Formula, Space group, Theory, Result
FeCuGe4, I4/mcm, r2SCAN+SOC, magnetocrystalline anisotropy coefficient 0.23 MJ/m³; MCA energy 0.13 meV per magnetic atom
AcCFN2, Cmcm, r²SCAN, 6d orbital population per Ac atom (occupied states) 1.0; occupied Ac 6d band centre relative to the VBM -4.08 eV; 5f orbital population per Ac atom (occupied states) 0.4; occupied Ac 5f band centre relative to the VBM -3.56 eV; 2p orbital population per C atom (occupied states) 1.9; occupied C 2p band centre relative to the VBM -4.97 eV
SnW3(PO4)6, P1, r2SCAN+U, Curie point T_c 18 K; mean-field ordering temperature 29 K; Curie–Weiss temperature 23 K; spin wave (SW) bandwidth W_SW 24 meV; spin wave stiffness D 42 meV Å²; micromagnetic exchange stiffness 0.14 pJ/m
Ag2VO2(AsO4), P-1, HSE, calculated energy gap 2.91 eV
K2MnF6, Fm-3m, r2SCAN+U shifted to the HSE06 gap, RI (long-wavelength limit) 1.52; electronic dielectric constant 2.32; n(589 nm) 1.54; Abbe number 44; photon energy hν at the 1 per micron onset of direct absorption 6.04 eV; calculated E_onset − E_g 0.27 eV
CaCuS2TeY, Cmcm, r²SCAN, minimum copper–sulfur bond distance d_min 2.31 Å; minimum copper–tellurium bond distance d_min 2.61 Å; minimum yttrium–sulfur bond distance d_min 2.74 Å; minimum calcium–sulfur bond distance d_min 2.91 Å
I10La6Os, P-1, r2SCAN+rVV10 shifted to the HSE06 gap, RI (long-wavelength limit) 2.61; electronic dielectric constant 6.83; n(589 nm) 2.23; optical birefringence (λ → ∞) 0.203; Δn(589 nm) 0.426; photon energy hν at the 1 per micron onset of direct absorption 0.80 eV
Cu5Sn, C2/m, r²SCAN, "real permittivity ε′ at 633 nm -8.4; optical dielectric constant (imaginary part, 633 nm) 10"
AuIn4, Ccce, r²SCAN, calculated energy gap 0.00 eV
Ge2Sr, P6_3mc, r²SCAN, ε_2 at 0.5 eV excluding the intraband (Drude) term 3.3; ε_2 at 0.75 eV excluding the intraband (Drude) term 3.0; ε_2 at 1 eV excluding the intraband (Drude) term 2.6; ε_2 at 1.25 eV excluding the intraband (Drude) term 3.9; ε_2 at 1.5 eV excluding the intraband (Drude) term 7.2; ε_2 at 2 eV excluding the intraband (Drude) term 14
BaCuCmS3, Cmcm, r²SCAN, V/N 23.9 Å3/atom
CdGeHgSe4, I-4, HSE, calculated smallest valence-to-conduction band separation at the same k-point 1.49 eV; calculated fundamental gap including spin–orbit effects 1.35 eV; calculated spin-orbit-corrected direct band-gap energy 1.35 eV